Calculated properties

formula, case, theory, remark, log10 of the relative uptake rate on Ru(0001) versus SiOCH at 150 °C
bare Ru(0001) against SiOCH (modelled by methylated amorphous SiO2 with 2.8 Si-CH3 and 1.4 OH per nm²), "initial uptake of tricarbonyl(trimethylenemethane)ruthenium after the inhibitor C6H6 (100 Pa; a full layer wherever it stays), gas-phase precursor at a pressure of 10 Pa", transition-state theory on rev-vdW-DF2//r2SCAN+rVV10 (no better than guessing on published processes), "this method missed its lab check on sticking probabilities; first steps on ideal surfaces, not a film's selectivity; one patch of a glass that a learned potential made; the slab may have a lower form; this approach missed its lab check on selectivity; uptake on Ru(0001) is rough; uptake on SiOCH may be too low", -4.7